DFT results

When (CH3)3CNH2* → (CH3)3CNH* + H* on Mo(110) already carrying 5.3 × 10¹⁴ Br adatoms/cm² (1.12 nm² cell) is calculated with harmonic transition-state theory on RPBE//rev-vdW-DF2 (remark: the layer rearranges into a higher form than its reference, and a lower one may exist; any barrier to entering the layer is left out; may be too fast, as any rise to the separated fragments isn't counted), the log10(sr) at 300 °C, with sr the reactive sticking coefficient without blocking by the layer is -17.2.

We ran PBEsol on r2SCAN geometries on the recoil ejection of O from the surface of fluorinated anatase TiO2(001), with 4.7 terminal F per nm² (kick along the outward normal to the O atom, which has 2 O-Ti bonds to the surface and lies 0.91 Å below the highest atom, 1.28 nm² cell at 0 K) (remark: not checked against measurements) and found that its ΔE for removal of neutral O to infinity (all atoms frozen) is 9.29 eV.

When a Zn atom (bonded to 4 O; 2.92 Å from the defect) at interstitial H (charge -1; as a hydroxyl; nearest metals Zn at 2.4 Å, In at 2.4 Å, Zn at 2.4 Å, In at 2.5 Å and Zn at 2.9 Å) in amorphous mixed oxide of indium, gallium and zinc in the atomic proportions 5:1:6 is calculated with LAK on r2SCAN geometries (remark: such values missed their lab check; a learned potential made the glass; the structure isn't a minimum in HSE06; it may ionize in a larger cell; metals trap two of the electrons, and in HSE06 such forms are almost never as stable as charge +1), the ⁶⁷Zn quadrupolar coupling constant C_Q is -16.3 MHz.

We ran B3LYP-D4/C-PCM on the first intermediate in the aqueous cleavage of the Si-O bond of SiF3-OTi(OH)3 (a cluster model of a silicate of Ti) by acid hydrolysis with H3O⁺ (3 further explicit waters, etchant at 1 mol/L, associative path; at this point: adduct) and found that its Si-O bond distance (bond to the leaving group) is 1.631 angstrom.

We ran DD-PBE0 on HSE06 geometries on the Ga-C pair (GaSi–CSi) in 4H-silicon carbide (4H polytype, charge 0, spin 1/2, on the hexagonal site of Si and the quasi-cubic site of Si, about Cs symmetry, nucleus: C with 3 Si at 1.85 to 1.88 Å and 1 Ga at 1.98 Å, 3.28 Å from the atom with the most spin, mean of 2 alike) and found that its isotropic HFCC for ¹³C is 5.19 MHz, its b(¹³C) (where A∥ = a + 2b) is 7.28 MHz and its net spin within the atom's Voronoi cell is 0.067 electrons.

We ran r2SCAN+rVV10 on a free-standing wurtzite (P6_3mc) AlN(0001) slab with 7 cation layers (2×2 cell, with 3 × (OH⁻ added on the positive face and H⁺ added on the negative face), doped with 1 Sc for Al per 33 Å² cell, dopants in the outermost cation layer at the polarization's positive face) (remark: not checked against measurements; includes a lasting rearrangement of the host) and found that its average change in bond vectors upon doping, cation layer 7 counted from the polarization-positive face is 0.00 angstrom.

When a germanium dangling bond with three silicon neighbors near the interface between SiO2 and relaxed Si0.75Ge0.25(001) (0.5 Å into the Si0.75Ge0.25 from interface 2, total charge 0, reaction: Ge• + H2O → Ge-OH + H) is calculated with HSE06 hybrid DFT (remark: one path at one site in one model; the released atom ends up bonded, not free; the products have a lower arrangement; not checked against measurements), the reverse activation energy is 0.54 eV and the total-energy change from initial to final state is 1.38 eV.

When a free-standing (110) film of 8 cation layers cut from polar orthorhombic (Pca21) ZrO2 (polar axis c, with 3 × (O replaced by 2 F) on each face per 37 Å² cell) is calculated with r2SCAN+rVV10 (remark: not checked against measurements; it may have no barrier to the lower form; only metastable), the polar displacement ratio u_mid/u_bulk (mid-film component along u_bulk) is 86 %, the magnitude of the in-plane cation–anion polar displacement at the film center is 0.248 angstrom and the magnitude of the relative cation–anion displacement along the surface normal in the middle of the slab is 0.000 angstrom.

When the recoil ejection of H from the surface of AlN(10-10) terminated by one NH2 per surface Al atom and one H per surface N atom (kick along the outward normal to the H atom, which has 1 H-N bond to the surface and is outermost, 0.93 nm² cell at 0 K, one trajectory after a recoil of 5.518 eV) is calculated with r2SCAN molecular dynamics, the force pulling the H atom back toward the surface at 1.77 fs is 5.17 eV/Å, the force pulling the H atom back toward the surface at 4.25 fs is 3.06 eV/Å, the force pulling the H atom back toward the surface at 9.01 fs is 0.60 eV/Å, the force pulling the H atom back toward the surface at 15.47 fs is 0.10 eV/Å and the force pulling the H atom back toward the surface at 22.55 fs is 0.03 eV/Å.

We ran r2SCAN+rVV10 on polar orthorhombic (Pca21) Hf0.75Zr0.25O2 with La on 6.25% of the cation sites and compensating vacancies on 1.56% of the O sites (stress-free, one quasi-random Hf23Zr7La2O63 cell, uniform polarization reversal with the polar and spacer layers swapping roles) and found that its transition-state cell volume normalised by the number of cation sites is 34.08 Å3 and its calculated bandgap energy (at the transition state) is 4.3 eV.

When the vacancy-Be pair (VAs–BeGa) in GaAs (gallium(III) arsenide) (net spin 0 μB at charge 0 and 1 μB at charge -1, in a metastable form at charge 0) is calculated with HISS (remark: one charge is never the lowest (negative U)), the ΔQ in the one-dimensional configuration coordinate diagram (0/-1) is 4.96 amu^½ Å and the peak atomic displacement for the 0/-1 charge-state pair is 0.55 angstrom.

When Au on Ti's site in Pb2ZrTiO6 (R3m) is calculated with r2SCAN meta-GGA (remark: the spin is unsure), the unpaired-spin count for q = +1 is 0.0, the unpaired-spin count for q = 0 is 1, the unpaired-spin count for q = -1 is 0.0, the unpaired-spin count for q = -3 is 0.0 and the local magnetic moment on the Au atom in charge state 0, within its PAW sphere is 0.40 μ_B.

When Nb(110) with adsorbed CO and no other surface species or termination layer (coverage 0.81 per nm², intact) is calculated with r2SCAN+rVV10 (remark: this method missed its lab check), the adsorption energy E_ads (negative = exothermic) is -3.05 eV.

We ran ωB97M-V//ωB97X-D3(BJ) on the reactant complex of the gas-phase abstraction Rh(Me-amd)(CO)2 + Cl → Rh(CH3NC(CH3)NCH2)(CO)2 + HCl (doublet; Me-amd: N,N'-dimethylacetamidinate) (remark: not checked against measurements) and found that its enthalpy relative to the separated reactants at 298 K is -185.2 kJ mol⁻¹.

When an ordered monolayer of the carboxylic acid C13H26O2 (R-COOH → RCOO* + ½ H2, R = dodecyl) on bare Cu(110) surface (5.58 molecules per nm², 1 per cell) is calculated with r2SCAN+rVV10 on rev-vdW-DF2 geometries (remark: not checked against measurements), the work function of the bare surface is 4.55 eV.

We ran ωB97X-D3(BJ) on the gas-phase ligand exchange MgCp2 + Al(CH3)3 → Mg(CH3)Cp + Al(CH3)2Cp and found that its distance between the Mg and C atoms of the reacting bond in the first reactant is 2.32 angstrom, its Mayer bond order of the reacting Mg-C bond in the first reactant is 1.33, its Hirshfeld charge of Mg in the first reactant is 0.49 e, its length of the aluminum–carbon bond that reacts in the second reactant is 1.96 angstrom, its Mayer's bond order for the reacting aluminum-carbon bond in the second-listed reactant is 1.05 and its q(Al) (Hirshfeld, second reactant) is 0.59 e.

When an adsorbed Pt monomer on compressively strained Rh(111) (3%, biaxial) is calculated with RPBE (remark: the same calculation in r2SCAN+rVV10 missed its lab check on metal adatoms), the adatom adsorption energy E_ads (gas-phase atom as zero, negative if bound) is -4.023 eV.

We ran ωB97M-V//ωB97X-D3(BJ) on the gas-phase reaction SiF3OCH3 + CH3OH → SiF2(OCH3)2 + HF and found that its Eckart tunneling correction factor for the highest transition state at 100 °C is 1.4, its Eckart tunneling correction factor for the highest transition state at 200 °C is 1.2, its Eckart tunneling correction factor for the highest transition state at 300 °C is 1.1 and its Eckart tunneling correction factor for the highest transition state at 400 °C is 1.1.

We ran r2SCAN+rVV10 on the band of the skeletal bend at CH bonded to two C (the 2nd highest in wavenumber of 3 such; one mode per cell) at the reacting site after the step OH* + aniline → NHPh* + H2O on hydroxylated monoclinic HfO2(-111) slab carrying 2.3 bridging and 2.3 terminal OH groups per square nanometer (1.3 nm² cell) (remark: such values missed their lab check in r2SCAN+rVV10; the product may have lower forms) and found that its harmonic frequency is 631 cm^-1 and its harmonic wavenumber with deuterium substituted for hydrogen is 605 cm^-1.

When an O atom (in HO2; bonded to H and O, and to La of the surface; donating an H bond to O) of the adsorbed product of the step OH* + H2O2 → OOH* + H2O on hydroxylated hexagonal La2O3(0001) (10.0 OH/nm²) (coverage 0.83 per nm²) is calculated with HSE06 ΔSCF on r2SCAN+rVV10 geometries (remark: its lab check passed, but had no case like this; one of several forms of this termination; the surface is metastable, as it has a lower form; the substrate's O line converged slowly; the product may have lower forms; a little less sure, as it converged slowly), the XPS chemical shift of O 1s from the substrate component is 4.46 eV.

When a C atom (in C8H23N4Zr; bonded to H and N, and to 3 W of the surface) of reacted Zr(NMe2)4 (split into C8H23N4Zr (on W) and H (on W)) on clean W(110) surface (coverage 0.88 per nm²) is calculated with PBEsol ΔSCF on r2SCAN+rVV10 geometries (remark: not checked against measurements; other products may be lower), the core-level C 1s binding-energy shift (relative to C bonded to 3 H and N in gaseous Zr(NMe2)4, a mean over 8 such atoms, after adding the adsorbate-free surface's work function) is -1.43 eV.

We ran HSE06 hybrid DFT on the Ge-Cl pair (GeAl–ClO) in alpha-aluminium oxide (R-3c) (charge +1, spin 1/2, about C1 symmetry, nucleus: O with 1 Ge at 1.83 Å and 3 Al at 1.85 to 2.02 Å, 1.83 Å from the atom with the most spin) (remark: this charge is never the stable one; the sign means little, as η is near 1) and found that its electric quadrupole interaction constant eQV_zz/h of O-17 is -2.82 MHz and its asymmetry parameter η is 0.96.

We ran RPBE ΔSCF on r2SCAN+rVV10 geometries on a surface Pt atom (bonded to 8 Pt, and to Al of the adsorbate; level with the adsorbate-free surface's top heavy atom; one of 3 alike) beside the adsorbed product of the step AlMe2* → AlMe* + Me* (earlier: AlMe3 monomer dissociates at its bond to Me) on clean Pt(111) surface (coverage 0.94 per nm²) (remark: its lab check passed, but had no case like this; one Me had left the Al atom beforehand, which the equation doesn't show; the program warned about the relaxation's electronic state; the product may have lower forms) and found that its BE(Pt 4f7/2) relative to the Fermi edge with single-line experimental calibration is 70.75 eV and its XPS chemical shift of Pt 4f7/2 from the substrate component is -0.31 eV.

We ran harmonic transition-state theory on optB88-vdW//rev-vdW-DF2 on Cl elimination from adsorbed cyclo[CH(SiCl)CHCHCHCH] to adsorbed cyclo[CH(Si)CHCHCHCH] plus adsorbed Cl on the Si-terminated Mo5Si3(110) surface (remark: the same calculation in rev-vdW-DF2 missed its lab check on barriers) and found that its log10 of the forward rate coefficient in s⁻¹ at 200 °C is 4.0, its log10 of the forward rate coefficient in s⁻¹ at 300 °C is 5.5, its log10 of the forward rate coefficient in s⁻¹ at 400 °C is 6.5 and its log10(k_rev/s⁻¹) at 300 °C, per site at unit coverages is 3.6.